According to r²SCAN+rVV10//rev-vdW-DF2, Al(C2H5)3Br* → Al(C2H5)2Br* + C2H5* on Al/Sc-terminated Al3Sc(111) (remark: the same calculation in rev-vdW-DF2 missed its lab check; DFT didn't follow the whole path) has a reaction barrier measured from the adsorbed reactant of 0.27 eV.
At the transition-state theory on CCSD(T)//PBE0-D3(BJ) level, the gas-phase reaction Ti(OMe)3(OiPr) → TiH(OMe)3 + Me2CO (remark: not checked against measurements; the saddle lies below the separated products) shows a log10 k_uni (s⁻¹) in the high-pressure limit at 200 °C of -8.7, a log10 k_uni (s⁻¹) in the high-pressure limit at 300 °C of -4.8 and a log10 k_uni (s⁻¹) in the high-pressure limit at 400 °C of -2.1.
At the r²SCAN + Landauer transport level, B segregated at the fcc Ir Σ5 (310)[001] symmetric tilt GB (interstitial, 4.28 solute atoms/nm²) (remark: this method missed its lab check on pure metals' clean boundaries; may not be converged) shows a segregation-induced change in GB specific resistance of -0.027 fΩ m², an area-normalized resistance of 0.762 fΩ m², a mean electron reflection probability of 60.9 % and a specific Landauer conductance (per unit area) of 0.7990 ×10¹⁵ S/m².
At the r²SCAN+rVV10//rev-vdW-DF2 level, splitting of chemisorbed SiHOCH3 into adsorbed SiOCH3 and a hydrogen adatom on Si-terminated NbSi2(10-12) (remark: the same calculation in rev-vdW-DF2 missed its lab check; the surface itself rearranges) shows a reaction barrier measured from the adsorbed reactant of 0.06 eV.
According to HISS, Se on O's site in InGaZnO4 [P2/m] (with its cations ordered, on the O site with 1 Ga + 3 In neighbours at a mean 2.15 Å, net spin 0 μB at charge +6 and 1 μB at charge +5, in a metastable form at charge +6) (remark: it has rearranged away from the named sites; the same atoms are lower as another defect; one charge is never the lowest (negative U); an unsure charge correction; one vibration describes it poorly; such values missed their lab check) has a Huang–Rhys S of the final charge state +6 after a vertical transition at the geometry of charge state +5 of 63, an effective phonon frequency ħΩ for charge state +6 in the +6/+5 configuration coordinate diagram of 48 meV and an effective phonon frequency ħΩ for charge state +5 in the +6/+5 configuration coordinate diagram of 25 meV.
At the RPBE on rescaled r²SCAN geometries level, a freestanding [100]-oriented nanowire, 0.43 nm in diameter, of RhSi [No. 62] (6 atoms/cell, cell formula Rh3Si3) (remark: this method missed its lab check on elements' work functions; partly reconstructed from the ideal cut) shows a work function Φ of 3.84 eV.
According to r²SCAN, Cl migration by the vacancy mechanism in alpha-quartz GeO2 [P3121] (path: the lowest for long-range travel along one line, on O's site, paired with a vacancy of O, charge +1) (remark: not checked against measurements) has a migration barrier of 3.54 eV.
At the optB88-vdW//rev-vdW-DF2 level, the reaction CHCHCHCCCH* → CHCHCHCC* + CH* on Si-terminated hexagonal MoSi2(10-11) (remark: the same calculation in rev-vdW-DF2 missed its lab check) shows a reaction barrier measured from the adsorbed reactant of 1.49 eV.
According to r²SCAN, H_i in a-In-Ga-Zn-O (In:Ga:Zn = 1:3:2) (charge: +1, geometry: hydroxyl, O–Zn: 1.97 Å, O–In: 2.11 Å, H to next O: 1.89 Å) (remark: a learned potential made the glass; this method's wavenumbers just missed their lab check) has a ν_O-H (harmonic) of 3352 cm^-1, a length of the O–H bond of 0.984 Å and a net atomic charge of H from Bader analysis of 0.62 e.
At the PBEsol on r²SCAN geometries level, V on Cu's site at the top of the slip by 1/6[11-2] on (111) in Cu [Fm-3m] (remark: not checked against measurements) shows a segregation energy at the site closest to the fault plane (negative = bound) of 0.000 eV.
According to PBE0-D3(BJ)//ωB97X-D3(BJ), the gas-phase dissociative ionization e⁻ + GaMe3(NH3) → GaMe2(NH3)⁺ + CH3 + 2 e⁻ (remark: not checked against measurements) has a thermodynamic energy threshold E_thr at 0 K of 8.13 eV.
According to r²SCAN, an O atom (bonded to 3 In and 1 Ga; 2.72 Å from the defect) at an O vacancy holding two H (charge 0; as two H on metals; the missing O was bonded to 4 In; nearest metals In at 2.1 Å, In at 2.2 Å, In at 2.6 Å, In at 2.6 Å and In at 3.5 Å) in In-Ga-O in the amorphous phase (In:Ga at. ratio 2:1) (remark: such values missed their lab check; a learned potential made the glass) has a C_Q(¹⁷O) of -2.02 MHz and an electric field gradient asymmetry parameter of 0.79.
At the r²SCAN ΔSCF on r²SCAN+rVV10 geometries level, a C atom (in C2H7AlN; bonded to 2 H, C and Al) of the adsorbed product of the step O-AlEt2* + NH3 → O-AlEt(NH2)* + C2H6 (earlier: AlEt3 monomer binds at O-H and loses Et as C2H6) on α-cristobalite SiO2(101) with 4.9 single silanols per nm² (coverage 0.61 per nm²) (remark: its lab check passed, but had no case like this; the product may have lower forms) shows a C 1s BE (vs. E_vac of the adsorbate-free surface, one-point calibration to experiment) of 288.98 eV.
At the ωB97M-V/SMD//B3LYP-D4 level, the aqueous oxidation of the Si-Si bond of Si(SiH3)2(OH)-SiH3 (a cluster model of silicon) by H2O2 (no further explicit waters, etchant at 1 mol/L, one-step oxidation) (remark: this method missed its lab check; the change with temperature is unreliable; a closed shell was kept, though an open one is lower; probably too high, as this functional overestimates saddles with a long O-O bond) shows a free energy of activation ΔG_act (80 °C, max. rise from reactants or any prior minimum) of 158.7 kJ mol⁻¹ and a log10(k_Eyring/s⁻¹) per bond at 80 °C with 1 mol/L etchant of -10.6.
According to ωB97X-D3(BJ), gaseous BCl2⁻ (singlet, anion of: boron dichloride) has a boron–chlorine distance (centre to ligand) of 1.898 Å and a Cl–B–Cl valence angle of 103 degrees.
According to B3LYP-D4/C-PCM, the aqueous cleavage of the Ge-H bond of GeH(GeH3)2-H (a cluster model of germanium) by HO2⁻ (keeping its O-O bond) (with 3 extra water molecules treated explicitly, 1 mol L⁻¹ etchant, direct pathway involving no adduct) (remark: this method missed its lab check; ωB97M-V's barriers for Ge and SiGe are far above those from measured etch rates) has a free energy rise between the two structures that determine the ωB97M-V barrier (25 °C) of 131.4 kJ mol⁻¹.
At the r²SCAN level, Sr/Ti co-substituted wurtzite AlN with cation-site fractions of 25% Sr and 25% Ti (no applied stress, one SQS realization with cell contents Al24Sr12Ti12N48, uniformly poled (one domain)) (remark: the same calculation in r2SCAN+rVV10 missed its lab check) shows a piezoelectric charge constant d33 of 11.1 pm/V, a piezoelectric charge constant d31 of -4.0 pm/V, a piezoelectric charge constant d15 of -3.8 pm/V and a d33,f of a substrate-clamped film along the c axis of 7.12 pm/V.
At the r²SCAN+rVV10 level, Cu adatom on free-standing monolayer InSe (remark: the same atoms are lower as another defect; such values missed their lab check) shows a transition level ε(+/0) measured from the VBM of 1.58 eV, a transition level ε(+/0) measured down from the CBM of 0.49 eV, an ε(+1/0) − E_vac of -4.69 eV, a transition level ε(0/-) measured from the VBM of 1.77 eV, a transition level ε(0/-) measured down from the CBM of 0.30 eV and an ε(0/-1) − E_vac of -4.50 eV.
At the r²SCAN level, interstitial F in wurtzite GaN [P63mc] (remark: a lower state may be missing) shows a number of unpaired electrons in the +1 charge state of 0.0, a number of unpaired electrons in the 0 charge state of 1 and a number of unpaired electrons in the -1 charge state of 0.0.
At the B2GP-PLYP-D3(BJ)//ωB97X-D3(BJ) level, the gas-phase dissociation SiBr3I → SiBr3 + I (remark: not checked against measurements) shows a 0 K bond dissociation energy of 2.95 eV.
At the HSE06 (partly with r²SCAN force constants) + T-matrix and Boltzmann transport level, a germanium-for-silicon substitution (Ge_Si) in beta-Si3N4 [No. 176] (q = -2, Ge relaxed into a vacancy–Ge_i-like complex, phonon–electron scattering omitted, n_def = 1 × 10^20 cm^-3) (remark: the same calculation in r2SCAN missed its lab check on dopants that give free carriers; the defect's scattering is probably a little low; this method makes the pure crystal's conductivity far too high) shows a mode-averaged phonon-defect scattering rate at 2 THz with only the interatomic force constants (IFCs) perturbed of 0.73 ns⁻¹, a mode-averaged phonon-defect scattering rate at 3 THz with only the interatomic force constants (IFCs) perturbed of 9.8 ns⁻¹, a mode-averaged phonon-defect scattering rate at 4 THz with only the interatomic force constants (IFCs) perturbed of 13 ns⁻¹, a mode-averaged phonon-defect scattering rate at 6 THz with only the interatomic force constants (IFCs) perturbed of 180 ns⁻¹, a mode-averaged phonon-defect scattering rate at 8 THz with only the interatomic force constants (IFCs) perturbed of 160 ns⁻¹ and a mode-averaged phonon-defect scattering rate at 12 THz with only the interatomic force constants (IFCs) perturbed of 150 ns⁻¹.
At the RPBE//rev-vdW-DF2 level, atomic F adlayer on Si-terminated NiSi2(111) (surface cell area 1.15 nm²) (remark: not checked against measurements; the surface itself rearranges; may be far too high, as forms that rebuild the surface were set aside) shows an E_form per adsorbate (mean, 10.4 nm⁻², F2(g) reference) of -3.64 eV, an E_form per adsorbate (mean, 13.0 nm⁻², F2(g) reference) of -3.57 eV, an E_form per adsorbate (mean, 16.5 nm⁻², F2(g) reference) of -3.48 eV, an E_form per adsorbate (mean, 17.4 nm⁻², F2(g) reference) of -3.45 eV and an E_form per adsorbate (mean, 18.2 nm⁻², F2(g) reference) of -3.44 eV.
According to PBE0-D3(BJ)//ωB97X-D3(BJ), the gas-phase dissociative electron attachment e⁻ + ZnMe2(py) → ZnMe(py)⁻ (as loosely held pieces) + CH3 (py: pyridine) (remark: not checked against measurements) has a thermodynamic energy threshold E_thr at 0 K of 2.36 eV.
At the PBE0-D3(BJ) level, the gas-phase reaction GaMe2(iPr) → GaHMe2 + propene shows an imaginary frequency of the transition state (absolute value) of 793 cm^-1, a d(C-H) of the breaking bond in the transition state of 1.659 Å, a d(Ga-C) of the breaking bond in the transition state of 2.171 Å and a d(Ga-H) of the forming bond in the transition state of 1.681 Å.